DFT results

DFT (LDA) run on ordered PtS0.25Se1.75 (#6), two-dimensional (2D) nanosheet, 2 layers (remark: doubtful) finished: E_vac − E_CBM = 5.01 eV